Simulation summary

compound & symmetry & method & result \\
\hline
ZnCN₂ (zinc cyanamide) & I4̄2d & the study of doping limits (r²SCAN+rVV10, against HSE06's band edges) & n-type doping limit below the conduction-band bottom 0.87 eV; p-type doping limit above the valence-band top 1.31 eV; higher doping limit 1.31 eV \\
wurtz-kesterite Li₂ZnSnS₄ & - & the study of doping limits (r²SCAN, against HSE06's band edges) & n-type doping limit below the conduction-band bottom 0.97 eV; p-type doping limit above the valence-band top 0.89 eV \\
BiInSeS₂ & Pnma & the study of doping limits (r²SCAN+rVV10, against HSE06's band edges) & n-type doping limit below the conduction-band bottom -0.10 eV \\
CuSbS & Pnma & the study of doping limits (r²SCAN, against HSE06's band edges) & n-type doping limit below the conduction-band bottom -0.06 eV; p-type doping limit above the valence-band top -0.79 eV \\
Cu2ZnSiTe4 & I-4 & the study of doping limits (r²SCAN, against HSE06's band edges) & n-type doping limit below the conduction-band bottom 0.82 eV; p-type doping limit above the valence-band top -0.07 eV \\
NaBa₃NbO₆ & R3̄c & the study of doping limits (r²SCAN, against HSE06's band edges) & n-type doping limit below the conduction-band bottom -0.03 eV; p-type doping limit above the valence-band top 0.90 eV \\
monoclinic strontium orthosilicate & - & the study of doping limits (r²SCAN, against HSE06's band edges) & n-type doping limit below the conduction-band bottom 0.87 eV; p-type doping limit above the valence-band top 0.88 eV \\
GaTiTaO6 & P42nm & the study of doping limits (r²SCAN, against HSE06's band edges) & n-type doping limit below the conduction-band bottom 0.30 eV; p-type doping limit above the valence-band top 2.05 eV \\
β-MoSi2 & P6222 & the study of doping limits (r²SCAN, against HSE06's band edges) & n-type doping limit below the conduction-band bottom 0.26 eV; p-type doping limit above the valence-band top -1.76 eV; lower doping limit -1.76 eV \\
CdGa₄Sb₄Se & R3m & the study of doping limits (r²SCAN+rVV10, against HSE06's band edges) & n-type doping limit below the conduction-band bottom -0.042 eV; p-type doping limit above the valence-band top -0.46 eV \\
stannite Ag2ZnSiSe4 & I-42m & the study of doping limits (r²SCAN+rVV10, against HSE06's band edges) & n-type doping limit below the conduction-band bottom 0.74 eV; p-type doping limit above the valence-band top -0.10 eV \\
CuZn₂GaTe₄ & I4̄2m & the study of doping limits (r²SCAN, against HSE06's band edges) & n-type doping limit below the conduction-band bottom 0.82 eV; p-type doping limit above the valence-band top 0.07 eV; higher doping limit 0.82 eV \\
Sr₃Ga₃N₅ & P1̄ & the study of doping limits (r²SCAN, against HSE06's band edges) & n-type doping limit below the conduction-band bottom -0.10 eV \\
Pb5Hf2Ti3O15 & Pmm2 & the study of doping limits (r²SCAN, against HSE06's band edges) & n-type doping limit below the conduction-band bottom 0.95 eV; p-type doping limit above the valence-band top 0.70 eV \\
Na₂P₂S₆ & P2₁/m & the study of doping limits (r²SCAN, against HSE06's band edges) & n-type doping limit below the conduction-band bottom 1.14 eV; p-type doping limit above the valence-band top 0.60 eV; higher doping limit 1.14 eV \\
Cu₂InGaS₄ & I4̄2m & the study of doping limits (r²SCAN+rVV10, against HSE06's band edges) & n-type doping limit below the conduction-band bottom 0.07 eV; p-type doping limit above the valence-band top -0.27 eV \\
CaIn₂P₂ & P6₃/mmc & the study of doping limits (r²SCAN, against HSE06's band edges) & n-type doping limit below the conduction-band bottom -0.01 eV; p-type doping limit above the valence-band top -1.16 eV \\
K3GaS3 & P21/c & the study of doping limits (r²SCAN, against HSE06's band edges) & n-type doping limit below the conduction-band bottom 0.38 eV; p-type doping limit above the valence-band top 0.34 eV \\
Cu₂CdSiSe₄ & Pmn2₁ & the study of doping limits (r²SCAN, against HSE06's band edges) & n-type doping limit below the conduction-band bottom 0.689 eV; p-type doping limit above the valence-band top 0.10 eV \\
stannite-type CuZn₂GaS₄ & - & the study of doping limits (r²SCAN, against HSE06's band edges) & n-type doping limit below the conduction-band bottom 0.833 eV; p-type doping limit above the valence-band top 0.37 eV \\
SmAlO3 & Pnma & the study of doping limits (r²SCAN, against HSE06's band edges) & n-type doping limit below the conduction-band bottom 0.74 eV; p-type doping limit above the valence-band top 0.90 eV \\
beta-indium(III) sulfide & - & the study of doping limits (r²SCAN, against HSE06's band edges) & n-type doping limit below the conduction-band bottom -0.45 eV; p-type doping limit above the valence-band top 1.07 eV; higher doping limit 1.07 eV \\
hexagonal cadmium selenide & - & the study of doping limits (r²SCAN, against HSE06's band edges) & n-type doping limit below the conduction-band bottom -0.98 eV; p-type doping limit above the valence-band top -0.23 eV \\
Cu₂ZnSnTe₃S & Cm & the study of doping limits (r²SCAN+rVV10, against HSE06's band edges) & n-type doping limit below the conduction-band bottom 0.14 eV; p-type doping limit above the valence-band top -0.22 eV \\